Simulation summary

Formula & Space group & Method & Average volume per atom [A^3/atom] \\
\hline
lutetium gallium scandium sulfide Lu2GaScS6 & P-6m2, no. 187 & LDA & 21.7 \\